Calculations on LiSi7S (P-3m1) with r2SCAN+rVV10, without spin-orbit coupling yield a mean electron mass of 0.37 m_e.

With r2SCAN, we obtain for Sn2CaSrO6 (Imm2) a mean electron mass of 0.37 m_e.

Calculations on Sr3Cd6Sb4P2 (C2/m) with r2SCAN+rVV10 yield a mean electron mass of 0.17 m_e.

With r2SCAN, we obtain for CdCaGe2N4 (I-4) a mean electron mass of 0.21 m_e.